Computed values

With r²SCAN, we obtain for CaMgGe2O6 (C2/c) a C44 of 62.1 GPa, a C55 of 51.6 GPa, a C66 of 48.2 GPa, a C15 of 30.2 GPa, a C25 of 22.4 GPa and a C35 of 33.8 GPa. With r2SCAN+rVV10, we obtain for BiSn₂ (Fmmm) a real part of the dielectric function at 633 nm of -35 and an imaginary part of the dielectric constant at a wavelength of 633 nm of 18.